Calculated properties

Ba₂SrCaTi₄O₁₂ [Imm2, no. 44] / GGA-PBE (remark: doubtful: it includes the strain energy of another functional's geometry) / energy relative to the composition-weighted average of BaSrTi₂O₆ and BaCaTi₂O₆ in their Cm forms 0.693 meV per atom